First-principles data

Compound; Symmetry; Theory; V/N [A^3/atom]
rhombohedral TaZrCN; R3m; DFT-PBE; 11.7